First-principles data

Within RPBE, a (101̄0) slab of C1 Nb2 (about 8 Å thick) is found to have an E_vac − E_F of 3.1 eV.
The (110) facet of half-Heusler NbFeSb (6.2 Å film) was studied in r2SCAN meta-GGA, where its surface energy σ equals 2.1 J/m2.
Within PW91, Eu2SeS in P4/mmm is found to have a calculated band gap of 0.0 eV.
Hg on the Al site (site 1 of 2) in Al1 Ga1 In1 P3 in P3m1 (1 in 6) was studied in DFT (PBEsol), where its substitutional energy equals 2.0 eV.
Ga3 O6 Sc1 in R3̄ was studied in r2SCAN meta-GGA, where its calculated band gap equals 4.2 eV.
Ta substituting for Mo (next to 2 Mo, 2 S, 3 Se and 1 Te) in a sheet of Mo2Se2TeS (1 in 12) was studied in optB88-vdW (remark: doubtful), where its E_vac − E_F equals 5.2 eV.
Within DFT (PBE), Sc substituting for Y in a sheet of YCI (1 in 8) (remark: doubtful) is found to have an E_vac − E_F of 4.4 eV.
Within PW91, the (11-20) surface of Zr2NC in R-3m (4.9 Å film) is found to have a N(E) within ~0.2 eV of E_F of 0.419 states/eV per atom.
Within SevenNet-l3i5 (machine-learned potential), Cd2 Mg1 O3 in Cm is found to have a volume per atom of 15 Å³/atom.
The (112̄0) facet of Cr2 Sb1 Te1 in P6̄m2 (8.0 Å film) was studied in DFT-LDA, where its net magnetization equals 1.6 μ_B/atom.
F4 In1 Ti1 in P4̄3m was studied in SevenNet-l3i5 (machine-learned potential), where its incompressibility equals 13 GPa.
Within PET-OMAD-S (machine-learned potential), Ti8AlVC3N3 in P3m1 is found to have a Hill shear modulus of 90.85 GPa, a polycrystalline Young's modulus (Hill) of 233.8 GPa, a c11 of 339.8 GPa, a c12 of 123.9 GPa, a c13 of 101.8 GPa and a c33 of 314.4 GPa.